## orthorhombic ordered PbSe0.375Te0.625 (Pmm2), neutral tellurium monovacancy (VTe) (site 3 of 3), cell size N_atoms = 32
r²SCAN results
remark: doubtful
theoretical largest E_g near the Fermi energy: 0.351 eV

## tetragonal Hf-Zr-Bi compound HfZrBi (I4mm), (1 1 0) face, film 5.3 angstroms in thickness
GGA-PBEsol results
remark: doubtful
average DOS within approximately ±0.2 eV of the Fermi level: 1.108 states/eV per atom

## rhombohedral V-Mo compound V3Mo4 (R-3), tungsten substituting for molybdenum (W_Mo) (next to 2 Mo and 6 V), 1/16 substitution
r2SCAN+SOC results
substitutional energy: 0.10 eV

## trigonal ordered Ga0.5Al0.5As0.75Sb0.25 (P3m1)
rVV10 results
theoretical gap between the highest occupied and lowest unoccupied levels: 0.000 eV

## monoclinic lithium calcium bromide Li2CaBr4 (C2/m), (1 1 0) face, film 4.0 angstroms in thickness
TASK results
theoretical E_g^dir: 6.628 eV

## orthorhombic IrGeP (Pmn21)
HSE results
theoretical bandgap energy: 0.48 eV

## hexagonal scandium sulfide Sc2S (P63/mmc), (10-10) face, film 11.9 angstroms in thickness
r²SCAN results
work function Φ: 2.86 eV

## orthorhombic hafnium iridium germanide HfIrGe (Pnma), (1 0 0) face, film 9.7 angstroms in thickness
r²SCAN results
work function Φ: 3.16 eV

## LaAu2Ge2 (I4/mmm), neutral Au vacancy, 25-atom cell, from the pure elements
r²SCAN results
E_f: 0.49 eV

## monoclinic ordered ZnSnP0.5As1.5 (C2), silicon substituting for phosphorus (SiP), 1/4 substitution
HSE results
remark: doubtful: it includes the strain energy of another functional's geometry
substitutional energy: 1.72 eV

## orthorhombic ordered Cd0.25Mg0.625Zn0.125Te (Amm2)
HSE results
average bond length from Mg to its 4 closest atoms: 2.792 Å

## tetragonal Fe-Cu-Al compound FeCu2Al4 (I4/mmm), (1 0 1) face, film 3.8 angstroms in thickness
r2SCAN+rVV10 results
theoretical bandgap energy: 0.00 eV

## triclinic HgPF6Br (P1), atomically thin sheet, 1-layer slab
HSE12+SOC results
m_e*: 0.46 m_e

## tetragonal Y-Ag-Sn compound Y2Ag2Sn (P4/mbm), (1 0 0) face, film 15.2 angstroms in thickness
MS0 results
remark: doubtful: it includes the strain energy of another functional's geometry
surface energy σ: 1.16 J/m2

## cubic Ta-W-Ru compound Ta2WRu (Fm-3m), neutral ruthenium-on-tungsten antisite defect (RuW), 32 atoms per supercell, pure elements as reference
N12 results
E_f: -0.30 eV

## trigonal ordered In0.25Ga0.5Al0.25Se (P3m1), neutral aluminum-on-selenium antisite defect (AlSe) (site 3 of 8), 48 atoms per supercell, pure elements as reference
PBEsol+D3 results
remark: doubtful: it includes the strain energy of another functional's geometry
E_f: 3.46 eV